Computed values

* SiO2 in P6322, No. 182, Br incorporated on the O sublattice (BrO) (site 1 of 2), 1 out of 24: hybrid DFT (HSE06) substitution energy E_sub 5.96 eV
* CsNaCuP in P21/m, No. 11, Sn incorporated on the P sublattice (SnP), 1 out of 8: DFT (LDA) (remark: doubtful: it includes the strain energy of another functional's geometry) substitution energy E_sub 1.79 eV
* CsCl-type IrAl, Ti incorporated on the Al sublattice (TiAl), 1 out of 16: r²SCAN+rVV10 (remark: doubtful: it includes the strain energy of another functional's geometry) substitution energy E_sub 0.27 eV
* tetragonal YOCl in P4/nmm, N substituting for O, 1 in 8: DFT (r2SCAN) substitution energy E_sub 5.92 eV
* CaMgYZn in F-43m, No. 216, Cu incorporated on the Zn sublattice (CuZn), 1 out of 8: OFR2 (remark: doubtful: it includes the strain energy of another functional's geometry) substitution energy E_sub 0.64 eV
* B2 CoAl in Pm-3m, No. 221, Ni incorporated on the Co sublattice (NiCo), 1 out of 16: DFT (PBEsol) substitution energy E_sub 0.09 eV
* InGaAl2P4 in I-42m, Zn substituting for Al, 1 in 16: DFT (LDA) (remark: doubtful: it includes the strain energy of another functional's geometry) substitution energy E_sub 1.55 eV
* GaAl3P2Sb2 in Cm, Ge substituting for P (next to 2 Al and 2 Ga), 1 in 12: r²SCAN+SOC (remark: doubtful) substitution energy E_sub 1.48 eV
* hP12-WB2 in P63/mmc, S substituting for B (site 3 of 3), 1 in 32: DFT (r2SCAN) substitution energy E_sub 3.16 eV
* FePt2Cu in Pmmm, No. 47, Ru incorporated on the Fe sublattice (RuFe), 1 out of 8: DFT (PBEsol) substitution energy E_sub 1.25 eV
* Ti2In in I4/mmm, V substituting for Ti, 1 in 18: PET-OMat-S (machine-learned potential) substitution energy E_sub 0.55 eV
* Zr2Pd9Ge in P4/mmm, No. 123, Sc incorporated on the Zr sublattice (ScZr), 1 out of 4: DFT (r2SCAN) substitution energy E_sub -0.40 eV
* InAlN2 in R3m, No. 160, As incorporated on the N sublattice (AsN) (next to 1 Al and 3 In), 1 out of 16: MACE-MPA-0 (machine-learned potential) substitution energy E_sub 3.04 eV
* Heusler NbRu2Al, vanadium incorporated on the Ru sublattice, 1 out of 16: rVV10 (remark: doubtful: it includes the strain energy of another functional's geometry) substitution energy E_sub 1.25 eV
* chalcopyrite MgSiP2 in I-42d, S substituting for P, 1 in 20: hybrid DFT (HSE06) (remark: doubtful: it includes the strain energy of another functional's geometry) substitution energy E_sub 0.55 eV
* gamma-Nb4N3 in I4/mmm, Mn substituting for Nb (5-fold site), 1 in 20: DFT (r2SCAN) substitution energy E_sub 1.20 eV
* Sc2Fe3Ir in R-3m, No. 166, Ni incorporated on the Fe sublattice (NiFe), 1 out of 12: optB88-vdW (remark: doubtful: it includes the strain energy of another functional's geometry) substitution energy E_sub -0.20 eV
* MgHgSe2 in P1, Zn substituting for Hg (site 1 of 2), 1 in 8: r²SCAN+SOC (remark: doubtful: it includes the strain energy of another functional's geometry) substitution energy E_sub -1.04 eV
* LiZr3 in I4/mmm, No. 139, Hf incorporated on the Li sublattice (HfLi), 1 out of 8: r²SCAN+SOC (remark: doubtful: it includes the strain energy of another functional's geometry) substitution energy E_sub -0.81 eV
* MgIn2HfO6 in R3, No. 146, Ga incorporated on the In sublattice (GaIn) (site 1 of 2), 1 out of 8: DFT (PBEsol) substitution energy E_sub -0.49 eV
* Y5Ru2Ga in Fmmm, Cd substituting for Ga, 1 in 4: PET-OMat-S (machine-learned potential) substitution energy E_sub 0.49 eV
* stannite Cu2HgSnTe4, Si incorporated on the Te sublattice (SiTe), 1 out of 16: DFT (PBEsol) substitution energy E_sub 1.38 eV
* HfWSi in Pnma, C substituting for Si, 1 in 8: DFT (r2SCAN) substitution energy E_sub 2.14 eV
* Sn2GeSi11 in Cm, No. 8, Pb incorporated on the Sn sublattice (PbSn) (site 1 of 2), 1 out of 6: DFT (PBEsol) substitution energy E_sub 0.84 eV